Simulation summary

Calculations on intermetallic Na<sub>2</sub>Sn<sub>5</sub>Bi (I4/mmm, no. 139) with WC yield a mean atomic volume of 26.9 Å^3/atom. Experimentally, SnO (P4/nmm) has an ionisation energy of 4.65 eV (film, p-type, measured in air, photoelectron spectroscopy in air). Calculations on a 2D sheet of SnO (tin oxide) (Pmn2<sub>1</sub>, no. 31) (4 ML) with rVV10 yield an E<sub>vac</sub> − E<sub>VBM</sub> of 5.09 eV. Calculations on Ti<sub>2</sub>GaAs<sub>3</sub> (titanium gallium arsenide) (P-6m2, no. 187) with DFT (LDA) yield a D(E) averaged from about 0.4 eV below to about 0.4 eV above E<sub>F</sub> of 0.582 states/eV per atom. With MACE-MPA-0+D3(BJ) (machine-learned potential), we obtain for CdZnGeO<sub>4</sub> (Pmma, no. 51) a mean atomic volume of 12.0 Å^3/atom. Calculations on a (1 1 0)-oriented HfSiO<sub>4</sub> surface (F-43m, no. 216) (thickness t = 11.7 Å) with HSE06@PBE yield an E<sub>vac</sub> − E<sub>VBM</sub> of 6.79 eV. With DFT (PBEsol), we obtain for a slab model of the (110) surface of intermetallic PdIn (approximately 14 Å thick, with Mg on the outermost In sites) a D(E) averaged from about 0.2 eV below to about 0.2 eV above E<sub>F</sub> of 0.390 states/eV per atom. Calculations on the neutral point defect V<sub>Ba</sub> (site 2 of 2) in intermetallic RbKBa<sub>6</sub> (P-6m2, no. 187) (24-atom host supercell, chemical potentials taken from the elemental phases) with r²SCAN+SOC (remark: doubtful: it includes the strain energy of another functional's geometry) yield a formation enthalpy of 0.79 eV. Calculations on a (11-20)-oriented CuPt-ordered InGaAs<sub>2</sub> surface (thickness t = 8.3 Å) with DFT (PBE) yield an E<sub>vac</sub> − E<sub>VBM</sub> of 4.92 eV. Calculations on the neutral point defect V<sub>O</sub> (site 6 of 6) in Mg<sub>3</sub>CdZn<sub>2</sub>O<sub>6</sub> (magnesium cadmium zinc oxide) (P1, no. 1) (calculated in a cell of 24 atoms) with HSE06@PBE yield a calculated maximum bandgap in the neighbourhood of the Fermi energy of 2.659 eV and a calculated gap between the highest occupied and lowest unoccupied levels of 2.659 eV. With PET-OMat-S (machine-learned potential), we obtain for a (10-10)-oriented hcp Ru surface (P6<sub>3</sub>/mmc, no. 194) (thickness t = 11.6 Å) a surface energy σ of 2.83 J/m2. With DFT (PBEsol), we obtain for the (1 1 0) facet of TaNbN<sub>2</sub> (tantalum niobium nitride) (Cmc2<sub>1</sub>, no. 36) (thickness t = 12.3 Å) an E<sub>vac</sub> − E<sub>F</sub> of 3.04 eV. Calculations on intermetallic LiCrRu<sub>2</sub> (Fm-3m, no. 225) with DFT (PBE) yield a cell length a of 5.824 Å, a calculated density of 8.778 g/cm³, a mean nearest-neighbour distance of 2.522 Å and a shortest interatomic distance d<sub>min</sub> of 2.522 Å.